First-principles data

At the r2SCAN level, GaAl$_{4}$N$_{5}$ [P6$_{3}$mc, No. 186] shows a ΔH$_{f}$ of -1.43 eV/atom. According to HSE06, CsRbKAuPb3Sn [Pc] (temperature: 300) has a largest principal value of the lattice thermal conductivity tensor at room temperature (HSE06, phonon BTE) of 0.47 W m⁻¹ K⁻¹, a directionally averaged lattice thermal conductivity κ$_{L}$ of the isotopically pure crystal at room temperature from the HSE06 phonon BTE of 0.28 W m⁻¹ K⁻¹, a relative contribution of four-phonon processes to the scattering of heat-carrying modes at room temperature, from the Boltzmann transport equation with HSE06 of 25.0 %, a phonon mean free path at 50% cumulative lattice thermal conductivity at room temperature (BTE, HSE06) of 11.3 nm, a κ$_{L}$ along a at room temperature (HSE06, BTE) of 0.18 W m⁻¹ K⁻¹ and a lattice thermal conductivity along the b axis at room temperature from the Boltzmann transport equation with HSE06 of 0.47 W m⁻¹ K⁻¹.